gaseous Rh(hfac)(C2H4), name: (ethylene)(hexafluoroacetylacetonato)rhodium
functional: ωB97X-D3(BJ)
minimum Rh–O distance between central atom and ligand: 1.969 Å
maximum centre-to-ligand Rh–O distance: 2.036 Å
centre-to-ligand Rh–C distance: 2.096 Å
smallest C2H4-Rh-O angle: 91 degrees
largest C2H4-Rh-O angle: 176 degrees
∠O–Rh–O: 93 degrees